Computed values

- lanthanum scandium zirconium arsenide (La2ScZrAs4) [P2/m, no. 10], neutral Zr-site vacancy (V_Zr), periodic cell with 32 atoms: rev-vdW-DF2 density of states within about 0.4 eV of the Fermi level 0.267 states/eV per atom
- Mg2ZnO3 [Ama2], (010) surface, 11.9 Å film: PBEsol surface energy 0.83 J/m2
- Hf3ZrZn2In5 [Pm]: PET-OMat-S (machine-learned potential) formation energy -0.20 eV/atom
- AuCu3-type In3Tm, (111)-oriented surface, 5.3 Å thick film: PBEsol density of states within about 0.2 eV of the Fermi level 2.595 states/eV per atom, spin polarisation near the Fermi level -76.16 %, largest spin moment on one atom 1.244 μB
- h-boron nitride [P6_3/mmc, no. 194], B-site Co (Co_B), 1 of 24 replaced: r2SCAN+rVV10 calculated gap between filled and empty levels 0.000 eV
- CaCuAl intermetallic [I4/mmm, no. 139]: PBEsol density of states within about 0.2 eV of the Fermi level 0.363 states/eV per atom, shear modulus (Hill average) 33.96 GPa, Young's modulus (Hill average) 83.81 GPa, elastic constant C11 111.8 GPa, elastic constant C12 24.64 GPa, elastic constant C13 27.34 GPa
- Sr2CaZn3Sn4 intermetallic [P-4m2, no. 115], neutral Sr-site vacancy (V_Sr), periodic cell with 30 atoms: r²SCAN mean outward shift of the defect site's first shell of neighbours -0.015 Å, largest shift of a host atom 0.156 Å
- ordered Cd0.25Hg0.25Zn0.5Se [Pm, no. 6]: PBEsol+D3(BJ) hole mass (harmonic mean over directions) 0.142 m_e
- ilmenite nickel titanate [R-3, no. 148], Ni-site Pb (Pb_Ni), 1 of 8 replaced: HSE12s (remark: not the ground state) calculated widest gap near the Fermi level 3.211 eV, calculated gap between filled and empty levels 3.211 eV, net spin moment of the cell 14 μB, largest spin moment on one atom 1.807 μB
- Cs3IrF6 [C2/m], (010) surface, 6.4 Å film: HSE06 surface energy 0.20 J/m2
- Ga6Te4SeS [Cm, no. 8]: HSE06+D3(BJ) (remark: doubtful: it includes the strain energy of another functional's geometry) formation energy -0.48 eV/atom
- MgY2Ni9 intermetallic [R3m, no. 160]: optB88-vdW magnetic moment 0.12 μB/atom